First-principles data

* bare anatase TiO₂(001) surface, etch step *TiBr2 + HBr(g) → *TiBr2-Br + H (on 1 O), where Br is shared with Ti (HBr splitting its H-Br bond; once the site has reacted with 2 HBr), surface unit cell of 1.28 nm²: r2SCAN+rVV10 (remark: the reference surface relaxed to a lower form; the surface is metastable, as it has a lower form) interatomic Ti-Br distance in the activated complex (bond made by the reaction) 2.97 Å, interatomic Br-H distance in the activated complex (bond cleaved by the reaction) 1.66 Å, ω_imag at the TS, lower bound on its absolute value 848 1/cm